Calculated properties

CCSD(T) with measured sublimation enthalpies and rev-vdW-DF2's formation energy of the solid run on reaction NbH3Cp2(g) + 8 SiH3Cl(g) → NbSi2(s) + 2 cyclo[CH(SiH3)CHCHCHCH](g) + 4 SiCl2(g) + 21/2 H2(g) finished: enthalpy change of the reaction at 298 K = 4.80 eV
binary-encounter-Bethe (BEB) theory on Hartree-Fock orbitals with an ωB97M-V threshold run on gaseous GeHI, name: iodogermylene (remark: not checked against measurements) finished: maximum total electron-impact ionization cross section = 9.89 Å², electron energy at the ionization cross section maximum = 51 eV